Q: What does r2SCAN+rVV10 give for RbTi4TaO2N4 [P63/mmc]?
A: The bulk modulus is 230 GPa.

Task: estimate the r2SCAN+U result for Na<sub>2</sub>CoTeO<sub>6</sub> [R3, #146].
Answer: bulk modulus 92 GPa

Task: estimate the r²SCAN result for Mn<sub>3</sub>C<sub>2</sub> [R-3c, #167].
Answer: bulk modulus 241 GPa

Q: What does r²SCAN give for gallium tantalate (GaTaO<sub>4</sub>) [C2/m, #12]?
A: The bulk modulus is 198 GPa.

Q: What does r²SCAN give for chalcopyrite zinc silicon nitride?
A: The bulk modulus is 217 GPa.

Q: What does r²SCAN give for Zr8GeSi7 [P21/m]?
A: The bulk modulus is 147 GPa.

Q: What does r2SCAN+rVV10 give for CsBa2Ta3O10 [P4/mmm]?
A: The bulk modulus is 104 GPa.

Q: What does r2SCAN+rVV10 give for NiPdF8 [C2]?
A: The bulk modulus is 54 GPa.

Task: estimate the r²SCAN result for GdCu<sub>2</sub>O<sub>4</sub> [C2/c, #15].
Answer: bulk modulus 172 GPa

Q: What does r2SCAN+rVV10 give for LaRh<sub>2</sub>As [Cmcm, #63]?
A: The bulk modulus is 142 GPa.

Q: What does r²SCAN give for In<sub>2</sub>SeS<sub>2</sub> [Fddd, #70]?
A: The bulk modulus is 50 GPa.

Q: What does r2SCAN+U give for Zn<sub>11</sub>Ni<sub>9</sub>Al<sub>2</sub>O<sub>22</sub>(OH)<sub>2</sub> [C2/m, #12]?
A: The bulk modulus is 182 GPa.

Task: estimate the r²SCAN result for PtTe [P6<sub>3</sub>/mmc, #194].
Answer: bulk modulus 129 GPa

Q: What does r2SCAN+U give for Mo<sub>7</sub>Si<sub>16</sub>AsO<sub>48</sub> [P2, #3]?
A: The bulk modulus is 118 GPa.

Q: What does r²SCAN give for NaYSn [P-62m, #189]?
A: The bulk modulus is 47 GPa.

Q: What does r²SCAN give for Pb<sub>4</sub>PtIr<sub>3</sub>O<sub>14</sub> [R-3m, #166]?
A: The bulk modulus is 174 GPa.

Task: estimate the r²SCAN result for PdAu<sub>6</sub>Cd [I4/mmm, #139].
Answer: bulk modulus 145 GPa

Q: What does r²SCAN give for ScZrN<sub>2</sub> [I4<sub>1</sub>/amd, #141]?
A: The bulk modulus is 241 GPa.

Q: What does r²SCAN give for Ta<sub>2</sub>WAu [P4/nmm, #129]?
A: The bulk modulus is 229 GPa.

Task: estimate the r²SCAN result for TiSi5O12 [C2].
Answer: bulk modulus 34 GPa

Task: estimate the r2SCAN+rVV10 result for LaCo<sub>2</sub>B<sub>2</sub> [I4/mmm, #139].
Answer: bulk modulus 148 GPa

Task: estimate the r2SCAN+rVV10 result for LiCd<sub>8</sub>Be<sub>6</sub>AlTe<sub>16</sub> [P-4, #81].
Answer: bulk modulus 46 GPa

Q: What does r²SCAN give for TbY<sub>2</sub>Ni<sub>6</sub>B<sub>6</sub>C<sub>3</sub> [I4/mmm, #139]?
A: The bulk modulus is 195 GPa.

Q: What does r2SCAN+rVV10 give for SrHf(BO<sub>3</sub>)<sub>2</sub> [R-3c, #167]?
A: The bulk modulus is 117 GPa.

Task: estimate the r²SCAN result for Li<sub>31</sub>MnO<sub>8</sub>SCl<sub>15</sub> [Cm, #8].
Answer: bulk modulus 45 GPa

Q: What does r²SCAN give for CuBe2BS4 [Pmn21]?
A: The bulk modulus is 108 GPa.

Task: estimate the r²SCAN result for AgMgAuHfO<sub>4</sub> [Pmma, #51].
Answer: bulk modulus 136 GPa

Q: What does r²SCAN give for TiSi2P2SeS [Pnma]?
A: The bulk modulus is 31 GPa.

Q: What does r²SCAN give for Sc3Zn3N [Fd-3m]?
A: The bulk modulus is 112 GPa.

Task: estimate the r2SCAN+rVV10 result for ordered Sn<sub>0.1</sub>Ge<sub>0.9</sub> [P-1, #2].
Answer: bulk modulus 69 GPa

Q: What does r²SCAN give for CaCu15ZnGa15Te32 [P1]?
A: The bulk modulus is 53 GPa.

Task: estimate the r2SCAN+rVV10 result for Na<sub>2</sub>Sr<sub>4</sub>Be<sub>5</sub>Si<sub>5</sub> [R3m, #160].
Answer: bulk modulus 40 GPa